DFT results

r2SCAN run on amorphous InGaZnO4 of low density (5.24 g/cm³), O atom (bonded to 2 In and 2 Zn; 3.58 Å from the defect) at an O vacancy holding two H (charge +2; as one H on metal and a hydroxyl; the missing O was bonded to 1 In, 1 Ga and 1 Zn; nearest metals Ga at 1.6 Å, Zn at 2.0 Å, Zn at 3.0 Å, In at 3.0 Å and In at 3.6 Å) (remark: such values missed their lab check; a learned potential made the glass; the sign means little, as η is near 1) finished: quadrupole coupling C_Q of ¹⁷O = 2.84 MHz, field-gradient asymmetry η = 0.93